HSE06 hybrid DFT gives rhombohedral HfSeH2 in R3m, No. 160 (-0.75% isotropic strain within the (0001) plane) a calculated energy gap of 1.09 eV. DFT (PBEsol) predicts that monoclinic La3Y2LuSb3P3 in Cm, No. 8 has a Debye characteristic temperature from elastic data of 276.8 K. DFT (PBEsol) predicts that KCdTlCl6 in P312 has an E_form of -1.19 eV per atom. HSE06+D3(BJ) predicts that SeO2 in P42/mbc has a min. optical phonon freq. at Γ (imag. as negative) of 45.28 cm-1. N12 gives hexagonal AgScGa in P6_3/mmc, No. 194 a mean density of states in a window of roughly ±0.2 eV centred on E_F of 0.670 states/eV per atom. r2SCAN-L gives tetragonal HfNi2Si2 in I4/mmm, No. 139 (under 5 GPa) a mean density of states in a window of roughly ±0.2 eV centred on E_F of 0.522 states/eV per atom. DFT (PBEsol) predicts that tetragonal AuBGeO4 in I-4, No. 82 has a bulk modulus B_0 of 135 GPa. DFT (PBEsol) predicts that rhombohedral ZnHfN2 in R-3m, No. 166 has a static ε_r of 68.9. r2SCAN meta-GGA predicts that monoclinic ordered Zn0.25Hg0.75Se in Cm, No. 8 has an atomic volume of 27.7 A^3/atom. HSE06 hybrid DFT predicts that Cr5Ru3 in P4/mmm has a mean density of states in a window of roughly ±0.2 eV centred on E_F of 0.661 states/eV per atom. PBEsol0 predicts that orthorhombic Pb3ZnSTe3 in Amm2, No. 38 has a calculated energy gap of 1.72 eV. SevenNet-0+D3(BJ) (machine-learned potential) predicts that monoclinic Ag4HfTe3S in Cm, No. 8 (remark: without LO-TO splitting) has a highest-frequency Γ mode without LO–TO splitting of 342 cm-1. r2SCAN meta-GGA predicts that tetragonal KLiO in P4/nmm, No. 129 has a calculated direct band gap of 4.020 eV. HSE06 hybrid DFT predicts that tetragonal Ga2GeSe in I-42d, No. 122 has a calculated direct band gap of 1.101 eV. r2SCAN+D3(BJ) gives monoclinic SrBi2O4 in C2/m, No. 12 (-0.75% isotropic strain within the (100) plane) (remark: without LO-TO splitting) a highest-frequency Γ mode without LO–TO splitting of 678 cm-1. DFT (PBEsol) predicts that monoclinic BaSr5Se3Te3 in Cm, No. 8 has a bulk modulus B_0 of 39 GPa.